Simulation summary

Compound; System; Method; Remark; Result
amorphous InGaZnO4; "O atom (neighbours Ga at 1.89 Å (which has 4 O), Ga at 1.91 Å (4 O), Zn at 2.08 Å (4 O), Zn at 2.14 Å (4 O); 2.8 Å from the defect) at an O vacancy (charge 0; the missing O was bonded to 2 Ga and 1 Zn; nearest metals Ga at 1.3 Å, Zn at 1.9 Å, Ga at 2.5 Å, Ga at 3.1 Å and Zn at 3.4 Å), broadening of 1 eV, energy axis shifted so the ZnO peak matches experiment"; r²SCAN with a full core hole; "not checked against measurements; a learned potential made the glass"; "maximum cross-section σ_max of the 1st of 2 O K-edge absorption peaks 1.37 Mb; O K-edge absorption cross section at the 2nd of 2 peaks 0.45 Mb"
amorphous 2:2:1 indium-gallium-zinc oxide; O atom (neighbours Ga at 1.84 Å (which has 4 O), In at 2.11 Å (5 O), In at 2.16 Å (5 O)), no defects, quench #4, broadening = 1 eV, energy calibrated to expt. ZnO peak; r²SCAN with a full core hole; "not checked against measurements; a learned potential made the glass"; "maximum cross-section σ_max of the 1st of 2 O K-edge absorption peaks 0.85 Mb; O K-edge absorption cross section at the 2nd of 2 peaks 0.97 Mb"
amorphous Ga2O3; O atom (neighbours Ga at 1.90 Å (which has 5 O), Ga at 1.93 Å (5 O), Ga at 2.00 Å (5 O)), no defects, quench #1, broadening = 1 eV, energy calibrated to expt. ZnO peak; r²SCAN with half a core hole; "not checked against measurements; a learned potential made the glass"; "maximum cross-section σ_max of the 1st of 4 O K-edge absorption peaks 1.35 Mb; O K-edge absorption cross section at the 2nd of 4 peaks 1.11 Mb; O K-edge NEXAFS cross section at the 3rd of 4 maxima 0.68 Mb; O K-edge XAS peak cross-section (peak 4 of 4) 0.50 Mb"
amorphous 2:1:2 indium-gallium-zinc oxide; O atom (neighbours Zn at 1.98 Å (which has 4 O), Zn at 2.03 Å (4 O), In at 2.18 Å (6 O), In at 2.23 Å (6 O)), no defects, quench #2, broadening = 1 eV, energy calibrated to expt. ZnO peak; r²SCAN with a full core hole; "not checked against measurements; a learned potential made the glass"; "maximum cross-section σ_max of the 1st of 2 O K-edge absorption peaks 1.02 Mb; O K-edge absorption cross section at the 2nd of 2 peaks 0.97 Mb"
amorphous In-Ga-Zn oxide (In:Ga:Zn = 4:2:3); O atom (neighbours Zn at 2.00 Å (which has 4 O), Zn at 2.04 Å (4 O), Zn at 2.05 Å (4 O), In at 2.11 Å (4 O)), defect-free, quenched sample 4, 1 eV broadening, energy scale calibrated to ZnO's measured peak; r²SCAN with half a core hole; "not checked against measurements; a learned potential made the glass"; "maximum cross-section σ_max of the 1st of 2 O K-edge absorption peaks 0.66 Mb; O K-edge absorption cross section at the 2nd of 2 peaks 1.31 Mb"
amorphous 1:2:1 indium-gallium-zinc oxide; O atom (neighbours Zn at 1.89 Å (which has 4 O), Ga at 1.90 Å (5 O), In at 2.26 Å (6 O), In at 2.29 Å (6 O)), quench 2, defect-free, rearranged to lower energy, 1 eV broadening, energies calibrated to expt. ZnO peak; LAK with a full core hole on r²SCAN geometries; "not checked against measurements; a learned potential made the glass"; "maximum cross-section σ_max of the 1st of 3 O K-edge absorption peaks 0.98 Mb; O K-edge absorption cross section at the 2nd of 3 peaks 0.67 Mb; O K-edge NEXAFS cross section at the 3rd of 3 maxima 0.59 Mb"
In-Zn-O in the amorphous phase (In:Zn at. ratio 1:1); "O atom (neighbours Zn at 1.99 Å (which has 3 O), In at 2.08 Å (5 O), In at 2.11 Å (5 O), Zn at 2.42 Å (4 O); 2.39 Å from the defect) at an O vacancy (charge 0; the missing O was bonded to 1 In and 3 Zn; nearest metals Zn at 1.5 Å, Zn at 1.7 Å, Zn at 1.7 Å, Zn at 2.7 Å and In at 3.0 Å), broadening of 1 eV, energy axis shifted so the ZnO peak matches experiment"; LAK with a full core hole on r²SCAN geometries; "not checked against measurements; a learned potential made the glass; it may ionize in a larger cell; includes a lasting rearrangement of the glass"; "maximum cross-section σ_max of the 1st of 2 O K-edge absorption peaks 0.83 Mb; O K-edge absorption cross section at the 2nd of 2 peaks 0.50 Mb"
amorphous 3:1:2 indium-gallium-zinc oxide; "O atom (neighbours Ga at 1.89 Å (which has 4 O), Ga at 1.90 Å (3 O), Zn at 2.05 Å (4 O), Zn at 2.37 Å (4 O); 2.36 Å from the defect) at an O vacancy (charge 0; the missing O was bonded to 1 In, 1 Ga and 2 Zn; nearest metals Ga at 1.7 Å, In at 1.9 Å, Zn at 2.4 Å, Zn at 2.9 Å and Zn at 2.9 Å), broadening of 1 eV, energy axis shifted so the ZnO peak matches experiment"; r²SCAN with a full core hole; "not checked against measurements; a learned potential made the glass; includes a lasting rearrangement of the glass"; "maximum cross-section σ_max of the 1st of 3 O K-edge absorption peaks 1.26 Mb; O K-edge absorption cross section at the 2nd of 3 peaks 1.01 Mb; O K-edge NEXAFS cross section at the 3rd of 3 maxima 0.39 Mb"
amorphous 3:1:1 indium-gallium-zinc oxide; O atom (neighbours Ga at 1.81 Å (which has 5 O), In at 2.13 Å (6 O), In at 2.18 Å (6 O)), no defects, quench #1, broadening = 1 eV, energy calibrated to expt. ZnO peak; r²SCAN with a full core hole; "not checked against measurements; a learned potential made the glass"; "maximum cross-section σ_max of the 1st of 2 O K-edge absorption peaks 1.27 Mb; O K-edge absorption cross section at the 2nd of 2 peaks 0.86 Mb"
amorphous 1:3:2 indium-gallium-zinc oxide; "O atom (of a hydroxyl; neighbours Ga at 1.85 Å (which has 4 O), Zn at 2.12 Å (5 O); H at 0.968 Å; 0.97 Å from the defect) at interstitial H (charge +1; as a hydroxyl; nearest metals Ga at 2.4 Å, Zn at 2.5 Å, Zn at 2.8 Å, Zn at 2.9 Å and Zn at 2.9 Å), broadening of 1 eV, energy axis shifted so the ZnO peak matches experiment"; r²SCAN with a full core hole; "not checked against measurements; a learned potential made the glass"; "maximum cross-section σ_max of the 1st of 2 O K-edge absorption peaks 1.54 Mb; O K-edge absorption cross section at the 2nd of 2 peaks 0.61 Mb"
amorphous In-Ga-Zn oxide (In:Ga:Zn = 1:1:2); O atom (neighbours Ga at 1.83 Å (which has 4 O), Zn at 1.91 Å (4 O), Zn at 1.94 Å (4 O), Zn at 2.50 Å (5 O)), defect-free, quenched sample 1, rearranged to a lower form, 1 eV broadening, energy scale calibrated to ZnO's measured peak; r²SCAN with half a core hole; "not checked against measurements; a learned potential made the glass"; "maximum cross-section σ_max of the 1st of 3 O K-edge absorption peaks 1.27 Mb; O K-edge absorption cross section at the 2nd of 3 peaks 0.47 Mb; O K-edge NEXAFS cross section at the 3rd of 3 maxima 0.44 Mb"
amorphous In-Ga-Zn oxide (In:Ga:Zn = 4:1:1); O atom (neighbours Ga at 1.83 Å (which has 5 O), In at 2.09 Å (6 O), In at 2.18 Å (5 O)), defect-free, quenched sample 3, 1 eV broadening, energy scale calibrated to ZnO's measured peak; r²SCAN with half a core hole; "not checked against measurements; a learned potential made the glass"; "maximum cross-section σ_max of the 1st of 2 O K-edge absorption peaks 0.79 Mb; O K-edge absorption cross section at the 2nd of 2 peaks 1.25 Mb"
In-Ga-O in the amorphous phase (In:Ga at. ratio 1:1); O atom (neighbours Ga at 1.83 Å (which has 4 O), Ga at 1.83 Å (4 O), In at 2.11 Å (6 O)), no defects, quench #1, broadening = 1 eV, energy calibrated to expt. ZnO peak; r²SCAN with half a core hole; "not checked against measurements; a learned potential made the glass"; oxygen K-shell absorption cross-section σ at the spectrum's only peak 1.60 Mb
amorphous In2O3; O atom (neighbours In at 2.06 Å (which has 5 O), In at 2.15 Å (6 O), In at 2.17 Å (5 O)), no defects, quench #4, broadening = 1 eV, energy calibrated to expt. ZnO peak; r²SCAN with a full core hole; "not checked against measurements; a learned potential made the glass"; "maximum cross-section σ_max of the 1st of 4 O K-edge absorption peaks 0.72 Mb; O K-edge absorption cross section at the 2nd of 4 peaks 0.80 Mb; O K-edge NEXAFS cross section at the 3rd of 4 maxima 0.47 Mb; O K-edge XAS peak cross-section (peak 4 of 4) 0.37 Mb"
amorphous In-Ga-Zn oxide (In:Ga:Zn = 2:1:1); O atom (neighbours Zn at 1.95 Å (which has 4 O), In at 2.22 Å (5 O), In at 2.22 Å (6 O), Zn at 2.34 Å (5 O)), defect-free, quenched sample 4, 1 eV broadening, energy scale calibrated to ZnO's measured peak; LAK with a full core hole on r²SCAN geometries; "not checked against measurements; a learned potential made the glass"; "maximum cross-section σ_max of the 1st of 2 O K-edge absorption peaks 1.21 Mb; O K-edge absorption cross section at the 2nd of 2 peaks 0.80 Mb"
In-Ga-O in the amorphous phase (In:Ga at. ratio 3:1); O atom (neighbours In at 2.05 Å (which has 5 O), In at 2.09 Å (6 O), In at 2.25 Å (6 O), In at 2.47 Å (6 O)), quench 1, defect-free, rearranged to lower energy, 1 eV broadening, energies calibrated to expt. ZnO peak; r²SCAN with a full core hole; "not checked against measurements; a learned potential made the glass"; "maximum cross-section σ_max of the 1st of 3 O K-edge absorption peaks 0.87 Mb; O K-edge absorption cross section at the 2nd of 3 peaks 0.79 Mb; O K-edge NEXAFS cross section at the 3rd of 3 maxima 0.70 Mb"
amorphous 1:3:6 indium-gallium-zinc oxide; O atom (neighbours Ga at 1.78 Å (which has 4 O), Zn at 1.91 Å (4 O), In at 2.08 Å (6 O)), no defects, quench #2, broadening = 1 eV, energy calibrated to expt. ZnO peak; LAK with a full core hole on r²SCAN geometries; "not checked against measurements; a learned potential made the glass"; "maximum cross-section σ_max of the 1st of 3 O K-edge absorption peaks 0.86 Mb; O K-edge absorption cross section at the 2nd of 3 peaks 0.78 Mb; O K-edge NEXAFS cross section at the 3rd of 3 maxima 0.55 Mb"
amorphous 10:1:1 indium-gallium-zinc oxide; O atom (neighbours In at 2.07 Å (which has 5 O), In at 2.15 Å (6 O), In at 2.19 Å (6 O)), no defects, quench #2, broadening = 1 eV, energy calibrated to expt. ZnO peak; r²SCAN with half a core hole; "not checked against measurements; a learned potential made the glass"; "maximum cross-section σ_max of the 1st of 3 O K-edge absorption peaks 0.99 Mb; O K-edge absorption cross section at the 2nd of 3 peaks 0.96 Mb; O K-edge NEXAFS cross section at the 3rd of 3 maxima 0.86 Mb"
amorphous In-Ga-Zn oxide (In:Ga:Zn = 1:1:4); O atom (neighbours Ga at 1.85 Å (which has 4 O), Zn at 2.01 Å (4 O), Zn at 2.01 Å (5 O), Zn at 2.03 Å (4 O)), defect-free, quenched sample 4, 1 eV broadening, energy scale calibrated to ZnO's measured peak; r²SCAN with half a core hole; "not checked against measurements; a learned potential made the glass"; "maximum cross-section σ_max of the 1st of 2 O K-edge absorption peaks 1.12 Mb; O K-edge absorption cross section at the 2nd of 2 peaks 1.23 Mb"
amorphous 5:1:6 indium-gallium-zinc oxide; "O atom (of a hydroxyl; neighbours Zn at 2.12 Å (which has 4 O), Zn at 2.18 Å (4 O), In at 2.22 Å (5 O); H at 0.972 Å; 0.97 Å from the defect) at interstitial H (charge +1; as a hydroxyl; nearest metals Zn at 2.5 Å, Zn at 2.6 Å, In at 2.7 Å, In at 3.0 Å and Zn at 3.3 Å), broadening of 1 eV, energy axis shifted so the ZnO peak matches experiment"; r²SCAN with half a core hole; "not checked against measurements; a learned potential made the glass"; "maximum cross-section σ_max of the 1st of 2 O K-edge absorption peaks 1.15 Mb; O K-edge absorption cross section at the 2nd of 2 peaks 1.16 Mb"
In-Zn-O in the amorphous phase (In:Zn at. ratio 1:3); "O atom (neighbours In at 2.05 Å (which has 4 O), Zn at 2.12 Å (4 O), Zn at 2.14 Å (5 O), Zn at 2.19 Å (5 O); 2.74 Å from the defect) at an O vacancy (charge 0; the missing O was bonded to 1 In and 3 Zn; nearest metals In at 1.7 Å, Zn at 1.8 Å, Zn at 1.9 Å, Zn at 2.3 Å and Zn at 3.4 Å), broadening of 1 eV, energy axis shifted so the ZnO peak matches experiment"; r²SCAN with a full core hole; "not checked against measurements; a learned potential made the glass"; "maximum cross-section σ_max of the 1st of 4 O K-edge absorption peaks 0.86 Mb; O K-edge absorption cross section at the 2nd of 4 peaks 0.86 Mb; O K-edge NEXAFS cross section at the 3rd of 4 maxima 0.77 Mb; O K-edge XAS peak cross-section (peak 4 of 4) 0.34 Mb"